First-principles data

- alpha-quartz SiO2 (P3221), interstitial B, charge -1, C1 symmetry, local vibrational mode: the 2nd highest of 2, an asymmetric Si-B-Si stretch, in a phonon gap: r²SCAN (remark: its lab check passed, but had no case like this) ¹¹B→¹⁰B isotope shift of the harmonic frequency for the defect's B atom 31.0 cm-1
- monoclinic ZrO2 (P21/c), Sr on Zr's site next to interstitial H, charge -1, C1 symmetry, local vibrational mode: the 2nd highest of 2, a bend or wag of H across its bond to O: r²SCAN (remark: the structure may be metastable in r2SCAN) Δω_harm (¹⁶O → ¹⁸O at an O site 0.98 Å from the defect H) -1.3 cm-1
- diamond cubic Si (Fd-3m, No. 227), H(i)–H(i) pair, charge 0, nearly D2d symmetry, local vibrational mode: the 2nd highest of 4, mainly a rattling of the whole H2 molecule: r²SCAN isotope shift of the harmonic frequency on replacing both H atoms of the defect with D -194.0 cm-1, harmonic frequency ratio r = ω(H,H)/ω(D,D) for the doubly deuterated defect 1.364
- 3C-SiC, N(i), 3C polytype, charge +2, C2v symmetry, local vibrational mode: the only one, mainly a stretch of C-N: r²SCAN ν_harm(¹⁵N) − ν_harm(¹⁴N) for isotopic substitution of the defect N -23.7 cm-1, harmonic wavenumber shift on replacing ¹²C with ¹³C at a neighboring site 1.27 Å from the defect N atom -31.5 cm-1
- zinc blende Si0.5Ge0.5, H(i), an ordered alloy, charge +1, C3v symmetry, local vibrational mode: the highest of 3, an asymmetric Si-H-Ge stretch: r²SCAN (remark: rough, as the stretch pulls hard on its neighbours) H→D isotope shift of the defect's harmonic vibrational frequency -594.9 cm-1, harmonic frequency ratio r = ω(H)/ω(D) for deuterium substitution of the defect's hydrogen 1.406
- wurtzite GaN, H(i)–Al(Ga) pair, charge -1, Cs symmetry, local vibrational mode: the 2nd highest of 6: r²SCAN H→D isotope shift of the defect's harmonic vibrational frequency -410.8 cm-1, harmonic frequency ratio r = ω(H)/ω(D) for deuterium substitution of the defect's hydrogen 1.382
- β-Si3N4, Ge(Si)–C(Si) pair, charge +1, C1 symmetry, local vibrational mode: the highest of 2: r²SCAN ¹²C→¹³C isotope shift of the harmonic frequency for the defect's C atom -30.9 cm-1, ν_harm(¹⁵N) − ν_harm(¹⁴N) for substitution of one N at a distance of 1.38 Å from the defect C -7.4 cm-1
- ordered Hf0.5Zr0.5O2 (Pc, No. 7), N(O), polar orthorhombic phase, Hf and Zr in alternate (001) planes, charge +3, at a 3-fold site of O, C1 symmetry, local vibrational mode: the highest of 2, mainly a stretch of O-N: r²SCAN (remark: its lab check passed, but had no case like this; the structure may be metastable in r2SCAN) ν_harm(¹⁵N) − ν_harm(¹⁴N) for isotopic substitution of the defect N -19.2 cm-1, Δω_harm (¹⁶O → ¹⁸O at an O site 1.44 Å from the defect N) -13.9 cm-1
- monoclinic HfO2 (P21/c, No. 14), N(i)–H(i) pair, charge 0, C1 symmetry, local vibrational mode: the 4th highest of 4, mainly a stretch of O-N: r²SCAN (remark: its lab check passed, but had no case like this) ν_harm(¹⁵N) − ν_harm(¹⁴N) for isotopic substitution of the defect N -14.9 cm-1, Δω_harm (¹⁶O → ¹⁸O at an O site 1.48 Å from the defect N) -24.0 cm-1
- h-BN (P63/mmc), interstitial H, at the measured lattice, charge -1, C3v symmetry, local vibrational mode: the only one, mainly a stretch of B-H: r²SCAN H→D isotope shift of the defect's harmonic vibrational frequency -691.2 cm-1, harmonic frequency ratio r = ω(H)/ω(D) for deuterium substitution of the defect's hydrogen 1.371, isotopic shift of the harmonic frequency on replacing ¹¹B with ¹⁰B at one site 1.21 Å from the H atom of the defect 7.1 cm-1
- α-Al2O3 (R-3c, No. 167), H(i)–Ga(Al) pair, charge -1, C3 symmetry, local vibrational mode: the 2nd highest of 2, a bend or wag of H across its bonds to Ga and Al, 2-fold degenerate: r²SCAN H→D isotope shift of the defect's harmonic vibrational frequency -350.0 cm-1, harmonic frequency ratio r = ω(H)/ω(D) for deuterium substitution of the defect's hydrogen 1.362
- ZnGaInO4 (P2/m, No. 10), H(i)–F(i) pair, Ga and Zn ordered in rows, charge 0, C1 symmetry, local vibrational mode: the highest of 6, mainly a stretch of O-H: r²SCAN H→D isotope shift of the defect's harmonic vibrational frequency -987.5 cm-1, harmonic frequency ratio r = ω(H)/ω(D) for deuterium substitution of the defect's hydrogen 1.374, Δω_harm (¹⁶O → ¹⁸O at an O site 0.97 Å from the defect H) -11.8 cm-1
- β-Ga2O3, H(i)–Fe(Ga) pair, charge +1, at a 6-fold site of Ga, Cs symmetry, local vibrational mode: the 3rd highest of 3, a bend or wag of H across its bond to O: r²SCAN H→D isotope shift of the defect's harmonic vibrational frequency -368.7 cm-1, harmonic frequency ratio r = ω(H)/ω(D) for deuterium substitution of the defect's hydrogen 1.383, Δω_harm (¹⁶O → ¹⁸O at an O site 1.06 Å from the defect H) -1.8 cm-1
- tungstenite (WS2) (P63/mmc, No. 194), N(S)–Cl(S) pair, 2H polytype, at the measured lattice, charge 0, C3v symmetry, local vibrational mode: the 2nd highest of 3: r²SCAN ν_harm(¹⁵N) − ν_harm(¹⁴N) for isotopic substitution of the defect N -17.8 cm-1, isotope shift of the harmonic wavenumber (³⁷Cl in place of ³⁵Cl at a nearby Cl) -0.6 cm-1